[r2SCAN+rVV10] YAg₃Se₃ (space group R3̄): enthalpy of formation = -0.83 eV per atom
[r2SCAN meta-GGA] ordered AgCd₀.₇₅Zn₀.₂₅ (space group P4/mmm): r.m.s. velocity on the Fermi surface = 14.23 10⁵ m/s, a-axis plasma frequency = 8.70 eV, Drude plasma frequency for E ∥ b = 8.70 eV, plasma frequency ωp along c = 8.25 eV
[r2SCAN meta-GGA] Rb2BaPb2UO9 (space group P-3m1), (10-10) surface (remark: may be polar): surface formation energy = 1.08 J/m²
[r2SCAN+rVV10] CaHf₃S₆ (space group R3̄): G-modulus = 35 GPa, Young modulus = 87 GPa
[r2SCAN+DMFT at 600 K with no U on the anions and a fixed double counting] Fe₃N (triiron nitride) (space group C222₁): light transmittance τv (metal film, thickness 10 nm, DMFT) = 20 %, Eg from paramagnetic DMFT optics = 0.0 eV, DMFT optical spectral weight below 0.5 eV relative to band theory = 75 %, absorption coefficient at a wavelength of 5000 nm from dynamical mean-field theory = 32.2 per μm, 5000 nm optical reflectivity within DMFT = 86 %, share of incident solar energy absorbed by a flat surface in DMFT = 36 %
[HSE06 hybrid DFT] KSc2GaO5 (space group P63/mmc): enthalpy of formation = -2.82 eV per atom
[r2SCAN meta-GGA] wollastonite (CaSiO3) (space group P-1): a-axis lattice thermal conductivity at 600 K (r2SCAN, phonon BTE) = 2.43 W/m-K, κL along b at 600 K (r2SCAN, phonon BTE) = 3.52 W/m-K, lattice thermal conductivity along the c axis at 600 K (BTE, r2SCAN) = 2.16 W/m-K, κ-weighted median phonon MFP (r2SCAN, BTE, 600 K) = 14.6 nm, r2SCAN-BTE orientationally averaged lattice thermal conductivity at 600 K in the isotopically pure limit = 2.70 W/m-K, four-phonon scattering rate of heat-carrying phonons normalized to their total rate at 600 K (Boltzmann equation, r2SCAN functional) = 16.0 %
[r2SCAN meta-GGA] hexagonal lanthanum oxide: electronic contribution to the dielectric constant = 4.45, lowest optical phonon frequency at Γ = 102 1/cm, highest optical phonon frequency for q → 0 including the nonanalytic term = 558 1/cm, average frequency ω_avg of the polar lattice vibrations = 195 1/cm; vs expt.: electronic permittivity = 4 (from refractive index squared)
[HSE06 hybrid DFT] Mg₃P₁₆Te₃ (space group Pmn2₁): calculated VBM–CBM gap = 1.09 eV
[r2SCAN, from the optical spectrum] Nb5Se4 (space group I4/m): free-carrier plasma frequency ωp = 3.10 eV
[a model fitted to full electron-phonon transport (PBEsol, on bands fitted to HSE06's)] MgSb (space group Pbca), carriers: electrons: optimal orientation-averaged n-type S²σ from a model fitted to full e-ph matrix elements = 25 μW/(cm K²)
[r2SCAN meta-GGA] Hf₄N₃ (space group I4̄3m): site magnetic moment (max.) = 0.04 μ_B, saturation magnetic polarisation Js = 0.03 T, abs(P(EF)) = 17 %